Pt3Au12Ag (space group P4/mmm), point defect Zn_Au (site 4 of 5), 1 in 24 by HISS -> electronic DOS in a window of about ±0.4 eV centered on the Fermi energy 0.226 states/eV per atom
Ag5InSn (space group P4/mmm) by GGA-PBEsol -> electronic DOS in a window of about ±0.4 eV centered on the Fermi energy 0.365 states/eV per atom